Q: What does PBE give for the (11-20) surface plane of cadmoselite (CdSe) (4.3 Å thick layer) (remark: doubtful: it includes the strain energy of another functional's geometry)?
A: The surface energy per unit area is 0.20 J/m^2.

Task: estimate the r2SCAN result for the (11-20) surface plane of AlGaP2 in #156 (5.8 Å thick layer) (remark: doubtful: it includes the strain energy of another functional's geometry).
Answer: surface energy per unit area 0.93 J/m^2

Task: estimate the r2SCAN result for the (11-20) surface of Cd2SSe in R-3m (3.9 Å film).
Answer: surface energy per unit area 0.46 J/m^2

Q: What does LDA give for the (100) surface plane of Ni4GeSi in #31 (3.7 Å thick layer) (remark: doubtful: it includes the strain energy of another functional's geometry)?
A: The surface energy per unit area is 2.32 J/m^2.